V6MoMn intermetallic [P4/mmm], (001) surface plane, top layer VMo, then 2 V and, on the other side, top layer 2 V, then VMn by r2SCAN meta-GGA -> surface energy γ̄ (mean of top and bottom surfaces) 2.72 J/m^2, azimuthally averaged mean surface stress (tensile > 0) 2.4 N/m
Ti6Rh7Al16 [Fm-3m], (110) surface, ending in Ti2Rh3Al8 over Ti2Al2 and, on the other side, ending in Ti2Al2 over 2 Al by r2SCAN meta-GGA -> surface energy γ̄ (mean of top and bottom surfaces) 1.90 J/m^2, azimuthally averaged mean surface stress (tensile > 0) 2.1 N/m
Sr3Mn2WO9 (strontium manganese tungsten oxide) [P-3m1], (01-11) surface plane, top layer Sr3O3, then Mn2WO6 and, on the other side, top layer Mn2WO6, then Sr3O3 by r2SCAN meta-GGA -> surface energy γ̄ (mean of top and bottom surfaces) 1.20 J/m^2, azimuthally averaged mean surface stress (tensile > 0) 2.3 N/m
Sr3BiO6 (strontium bismuth oxide) [R-3], (11-20) surface plane, top layer O, then Sr and, on the other side, top layer O, then 2 Sr by r2SCAN meta-GGA -> surface energy γ̄ (mean of top and bottom surfaces) 0.74 J/m^2, azimuthally averaged mean surface stress (tensile > 0) 0.2 N/m
CaZnO2 (calcium zinc oxide) [Pna2_1], (110) surface plane, top layer ZnO, then ZnO and, on the other side, top layer O, then Zn, O and Ca by r2SCAN meta-GGA -> surface energy γ̄ (mean of top and bottom surfaces) 1.05 J/m^2, filled surface-state level above E_v 0.30 eV, azimuthally averaged mean surface stress (tensile > 0) -0.1 N/m
Sr2Mn3As2O2 [I4/mmm], (001) surface, ending in half a plane of Sr over As and, on the other side, ending in half a plane of Sr over MnO2 by r2SCAN meta-GGA -> surface energy γ̄ (mean of top and bottom surfaces) 0.98 J/m^2, azimuthally averaged mean surface stress (tensile > 0) 0.2 N/m
B2 ScAg [Pm-3m], (100) surface, ending in Sc over Ag and, on the other side, ending in Ag over Sc by r2SCAN meta-GGA -> surface energy γ̄ (mean of top and bottom surfaces) 1.44 J/m^2, azimuthally averaged mean surface stress (tensile > 0) 1.3 N/m
Y3Mg3AgAu2 intermetallic [P-62m], (11-21) surface plane, top layer 2 Au, then 2 Y and, on the other side, top layer MgAg, then Y by r2SCAN meta-GGA -> surface energy γ̄ (mean of top and bottom surfaces) 1.07 J/m^2, azimuthally averaged mean surface stress (tensile > 0) 0.5 N/m
La5Ge6 (lanthanum germanide) [Cmmm], (001) surface plane, top layer La2Ge4, then La3Ge2 and, on the other side, top layer La3Ge2, then La2Ge4 by r2SCAN meta-GGA -> surface energy γ̄ (mean of top and bottom surfaces) 1.24 J/m^2, azimuthally averaged mean surface stress (tensile > 0) 0.9 N/m
B35 iron germanide, (10-11) surface plane, top layer 2 Fe, then Ge and, on the other side, top layer Ge, then FeGe by r2SCAN meta-GGA -> surface energy γ̄ (mean of top and bottom surfaces) 1.54 J/m^2, azimuthally averaged mean surface stress (tensile > 0) 1.0 N/m
CaBe2Ge2-type Ni2LaAs2, (001) surface plane, top layer La, then As and, on the other side, top layer Ni, then 2 As by r2SCAN meta-GGA -> surface energy γ̄ (mean of top and bottom surfaces) 1.37 J/m^2, azimuthally averaged mean surface stress (tensile > 0) 0.6 N/m
Y2CoRu3 intermetallic [R-3m], (10-11) surface plane, top layer Ru, then Y and, on the other side, top layer Y, then CoRu2 by r2SCAN meta-GGA -> surface energy γ̄ (mean of top and bottom surfaces) 1.96 J/m^2, azimuthally averaged mean surface stress (tensile > 0) 3.4 N/m
ZrV2Ga4 intermetallic [I4/mmm], (110) surface plane, top layer ZrGa2, then Ga and, on the other side, top layer Ga, then 2 V by r2SCAN meta-GGA -> surface energy γ̄ (mean of top and bottom surfaces) 1.81 J/m^2, azimuthally averaged mean surface stress (tensile > 0) 2.2 N/m
hexagonal Laves phase Cr2Ta, (10-11) surface plane, top layer TaCr, then Cr and, on the other side, top layer Ta, then 2 Cr by r2SCAN meta-GGA -> surface energy γ̄ (mean of top and bottom surfaces) 3.65 J/m^2, azimuthally averaged mean surface stress (tensile > 0) 3.0 N/m
BaAgSn3 [I4mm], (101) surface, ending in half a plane of Ba over Sn and Ag and, on the other side, ending in half a plane of Ba over Sn and Sn by r2SCAN meta-GGA -> surface energy γ̄ (mean of top and bottom surfaces) 0.61 J/m^2, azimuthally averaged mean surface stress (tensile > 0) 0.6 N/m
Al2IrRhFe2Ti2 [P-4m2], (101) surface plane, top layer 2 Ti, then RhIr and, on the other side, top layer 2 Fe, then 2 Al by r2SCAN meta-GGA -> surface energy γ̄ (mean of top and bottom surfaces) 3.20 J/m^2, azimuthally averaged mean surface stress (tensile > 0) 0.6 N/m
MgAl7 intermetallic [Fm-3m], (111) surface plane, top layer 4 Al, then MgAl3 and, on the other side, top layer MgAl3, then 4 Al by r2SCAN meta-GGA -> surface energy γ̄ (mean of top and bottom surfaces) 0.88 J/m^2, azimuthally averaged mean surface stress (tensile > 0) 1.5 N/m
TiCr2La2BaO9 [Cmmm], (110) surface plane, top layer CrO2, then La and, on the other side, top layer BaO, then CrO2 by r²SCAN+U -> surface energy γ̄ (mean of top and bottom surfaces) 1.56 J/m^2, unoccupied surface-state position below the conduction band edge 0.45 eV, azimuthally averaged mean surface stress (tensile > 0) 0.7 N/m
lithium sodium carbonate (NaLiCO3) [P1], (011) surface plane, top layer Li, then Li2O and, on the other side, top layer Na, then O by r2SCAN meta-GGA -> surface energy γ̄ (mean of top and bottom surfaces) 0.67 J/m^2, filled surface-state level above E_v 0.47 eV, azimuthally averaged mean surface stress (tensile > 0) 0.8 N/m
gamma′-Fe4N [Pm-3m], (110) surface, ending in Fe2N over 2 Fe and, on the other side, ending in 2 Fe over Fe2N by r2SCAN meta-GGA -> surface energy γ̄ (mean of top and bottom surfaces) 2.13 J/m^2, azimuthally averaged mean surface stress (tensile > 0) 0.4 N/m
HoCuAl intermetallic [P-62m], (0001) surface plane, top layer Ho3Cu, then Cu2Al3 and, on the other side, top layer Cu2Al3, then Ho3Cu by r2SCAN meta-GGA -> surface energy γ̄ (mean of top and bottom surfaces) 1.62 J/m^2, azimuthally averaged mean surface stress (tensile > 0) 0.9 N/m
Cu2SiTe3 [Imm2], (101) surface, ending in 2 Cu over Si and, on the other side, ending in 3 Te over Si by r²SCAN+rVV10 -> surface energy γ̄ (mean of top and bottom surfaces) 0.51 J/m^2, azimuthally averaged mean surface stress (tensile > 0) 0.2 N/m
γ-pentaniobium trisilicide, (10-11) surface plane, top layer Si, then Nb and, on the other side, top layer 2 Nb, then Si by r2SCAN meta-GGA -> surface energy γ̄ (mean of top and bottom surfaces) 2.37 J/m^2, azimuthally averaged mean surface stress (tensile > 0) 1.4 N/m
CrPdTeO6 [P4_2nm], (001) surface plane, top layer PdO2, then Te and, on the other side, top layer Cr, then 2 O by r2SCAN meta-GGA -> surface energy γ̄ (mean of top and bottom surfaces) 1.51 J/m^2, azimuthally averaged mean surface stress (tensile > 0) 0.0 N/m